First-principles data

| compound | symmetry | system | experiment | theory | remark | result |
|---|---|---|---|---|---|---|
| cubic CsGe | #218 | - | density = 4.28 g/cm³ (cubic) | r2SCAN | - | volumetric mass density 4.19 g/cm^3; formation energy with respect to competing phases -163 meV/atom; energy of cohesion 2.60 eV atom⁻¹ |
| triclinic Na2Li9MgV11SiO36 | #1 | - | - | r2SCAN | - | volumetric mass density 2.97 g/cm^3; formation energy with respect to competing phases 23 meV/atom; energy of cohesion 5.48 eV atom⁻¹ |
| rhombohedral Mg15OsBr6Cl26 | #166 | - | - | the study of doping limits (r2SCAN+rVV10, against HSE06's band edges) | - | EF − EV at the p-type doping limit -1.35 eV; n-type Fermi-level limit below EC 3.53 eV |
| CaCu3AlSi | P2/m | - | - | r2SCAN | - | atomic volume 15 Å³ per atom |
| monoclinic Cs2Ag2PdTe3 | #11 | - | - | r2SCAN+rVV10 | - | total magnetic moment per atom 0.0 μ_B/atom |
| monoclinic Os3As4S2 | #14 | - | - | r2SCAN | - | atomic volume 17 Å³ per atom |
| orthorhombic Cs2CuNbTe4 | #70 | - | - | r2SCAN+rVV10 | - | volumetric mass density 4.99 g/cm^3; energy of cohesion 3.63 eV atom⁻¹ |
| (1 1 0) orthorhombic Al5Mo7N14 surface | #20 | - | - | r2SCAN | - | E_vac − EF 4.0 eV |
| (0 0 1) tetragonal Ta5C4H surface | #87 | - | - | r2SCAN | - | E_vac − EF 3.5 eV |
| monoclinic Tl2ZnB2O5 | #5 | - | - | r2SCAN | - | volumetric mass density 5.88 g/cm^3; formation energy with respect to competing phases 35 meV/atom; energy of cohesion 5.09 eV atom⁻¹ |
| tetragonal SrTe2 | #140 | - | - | r2SCAN+rVV10 | - | B0 37 GPa |
| (10-13) trigonal copper iodide surface | #164 | - | - | r2SCAN+D4 | - | E_surf 0.2 J/m² |
| TiV19O20 | P-1 | - | - | r2SCAN+U | - | volumetric mass density 5.46 g/cm^3; formation energy with respect to competing phases 36 meV/atom |
| BaV2O6 | Pbcn | - | - | r2SCAN | - | volumetric mass density 4.14 g/cm^3; energy of cohesion 5.94 eV atom⁻¹ |
| triclinic AgZrO3 | #2 | - | - | r2SCAN | - | heat of formation -2.2 eV atom⁻¹ |
| KLaMgTeO6 | Pc | - | - | r2SCAN | - | total magnetic moment per atom 0.0 μ_B/atom |
| orthorhombic Pb5Tc2O12 | #63 | - | - | r2SCAN | - | atomic volume 20 Å³ per atom |
| rhombohedral Rb(HNO3)6(NO3) | #146 | ISPIN = 1 | - | r2SCAN+rVV10 | - | heat of formation -0.6 eV atom⁻¹ |
| TaCu3Po3Se | R3m | (10-11) surface | - | r2SCAN | may be polar | E_surf 0.5 J/m² |
| Pt4HgSn7 | P-43m | - | - | r2SCAN | - | B0 103 GPa |
| Li3Ga3As4O12 | P21212 | - | - | r2SCAN | - | heat of formation -1.8 eV atom⁻¹ |
| tetragonal thallium gallium telluride | #140 | - | - | HSE06 with spin-orbit coupling | - | Eg,dir − Eg (HSE06+SOC) 0.00 eV; Eg(HSE06) − Eg(HSE06+SOC) 0.20 eV |
| rhombohedral Mg2MoB4 | #166 | - | - | LDA | - | shear modulus G 108 GPa; elastic modulus (E) 264 GPa |
| monoclinic ZrSi2O6 | #15 | - | - | r2SCAN | - | atomic volume 13 Å³ per atom |
| tetragonal Bi2NiO6 | #136 | - | - | r2SCAN+U | - | total magnetic moment per atom 0.0 μ_B/atom |
| hexagonal Sc2Hf3O3 | #194 | - | - | r2SCAN | - | heat of formation -2.2 eV atom⁻¹ |
| monoclinic TaBr3Cl | #12 | H_i | - | the study of a defect (r2SCAN+rVV10, against HSE06's band edges) | - | defect formation energy at mid-gap under the most favorable growth conditions 1.31 eV |
| cubic YPd | #198 | - | YPd (phase not stated): formation enthalpy = -190 kJ/mol (298 K, high temperature calorimetry) | r2SCAN | - | heat of formation -0.7 eV atom⁻¹ |
| monoclinic Ti3SnO8 | #3 | - | - | r2SCAN | - | heat of formation -2.9 eV atom⁻¹ |
| (H3O)Ti2O3(HF)F3·2H2O | P-1 | - | - | r2SCAN | - | total magnetic moment per atom 0.0 μ_B/atom |
| cubic barium monoxide | #216 | - | BaO (NaCl type, Fm-3m): smallest direct gap = 3.98 eV (single crystal, 2 K, direct gap at X point) | r2SCAN | - | calculated direct band gap 3.87 eV |
| rhombohedral magnesium closo-dodecaborate | #148 | - | - | r2SCAN | - | calculated bandgap 5.5 eV |